DFT results

Zr$_2$PtAl$_3$ in #166; r²SCAN; density 7.37 g/cm³; formation energy ΔE$_{cp}$ relative to the most competing phases -17 meV per atom; E$_{coh}$ 5.53 eV per atom; DOS(E$_F$) 0.30 per eV per atom
C49 hafnium disilicide in #63; r²SCAN; density 8.01 g/cm³; formation energy ΔE$_{cp}$ relative to the most competing phases 10 meV per atom; DOS(E$_F$) 0.22 per eV per atom [lab value: density 8.04 g/cm³]